At the HISS level, substitutional Pt in Ge (net spin 0 μB at charge 0 and 1 μB at charge -1) (remark: the spin is unsure; the carrier changes its orbital on the way; such barriers missed their lab check, and real ones can be far lower) shows a non-radiative electron-capture barrier by Marcus theory, starting from charge state 0 of 0.19 eV.
According to HISS, interstitial C near the interface of SiO2 on the polar faces of 4H-SiC (6.1 Å into the 4H-SiC from interface 2, the C face, (000-1), of 4H-SiC against SiO2, bonded to 1 C + 2 Si at charge +2, bonded to 4 Si at charge -2) (remark: one site in one model; shallow levels aren't counted; a lower state of another sort isn't counted; the defect moves or rebonds away from this site) has a thermodynamically stable charge state with E_F at the 4H-SiC valence band maximum of 2 e and an equilibrium charge state at E_F = E_C in 4H-SiC of -2 e.
At the r²SCAN level, an O atom (bonded to 4 Zn at 1.93 to 2.08 Å) in amorphous mixed oxide of indium, gallium and zinc in the atomic proportions 1:1:2 (defect-free, quenched sample 5) (remark: such values missed their lab check; a learned potential made the glass) shows a ¹⁷O NMR quadrupolar coupling parameter C_Q of 1.69 MHz and a η (EFG) of 0.22.
According to PBEsol + transition-state theory with r²SCAN vibrations, the Si adatom on Ni/Si-terminated fluorite NiSi2(110) (ideal cut) (remark: the same calculation in r2SCAN missed its lab check on pure metals' adatoms; this ideal face wouldn't be stable in equilibrium) has a log10 of the single-defect diffusivity transverse to [-110] in cm² s⁻¹ at 300 °C of -8.5.
At the PBE0-D3(BJ)//ωB97X-D3(BJ) level, gas-phase ion-pair production with cation rearrangement (e⁻ + C2H5Cl → CH2ClCH2⁺ + H⁻ + e⁻) (parent molecule: chloroethane) (remark: not checked against measurements) shows a 0 K thermochemical threshold energy of 11.23 eV.
According to r²SCAN, an In atom (bonded to 6 O; to 5 O without the defect; 3.64 Å from the defect) at an O vacancy (charge +2; the missing O was bonded to 3 In and 1 Zn; nearest metals Zn at 2.5 Å, In at 2.6 Å, In at 2.7 Å, In at 2.7 Å and In at 3.0 Å) in amorphous In-Zn-O with In:Zn = 5:1 (remark: such values missed their lab check, which had only other elements; a learned potential made the glass) has a ¹¹⁵In C_Q of 144 MHz and a η (EFG) of 0.70.
At the HSE06 + Boltzmann transport with a constant mean free path level, the niobium vanadium phosphide NbVP (No. 62) (r2SCAN structure, axes b < a < c) (remark: the same calculation in r2SCAN missed its lab check) shows a Hall carrier concentration n_H at 295 K (from the magnitude of the mean R_H) of 3.87 ×10²² cm⁻³ and a 295 K Hall mobility per nm of MFP of 1.37 cm² V⁻¹ s⁻¹.
At the harmonic transition-state theory on r²SCAN+rVV10//rev-vdW-DF2 level, the reaction HMe-amd* → Me-amd* + H* on Al-terminated θ-CuAl2(001) (HMe-amd: N,N'-dimethylacetamidine, Me-amd: N,N'-dimethylacetamidinate) (remark: the same calculation in rev-vdW-DF2 missed its lab check on barriers) shows a log10 of the forward rate constant in s⁻¹ at 200 °C of 3.9, a log10 of the forward rate constant in s⁻¹ at 300 °C of 5.7, a log10 of the forward rate constant in s⁻¹ at 400 °C of 7.0, a log10 of the reverse rate coefficient in s⁻¹ per surface site at 300 °C, for unit coverages of the reacting species of 3.1 and a log10 of the reactive sticking probability at 300 °C of 0.0.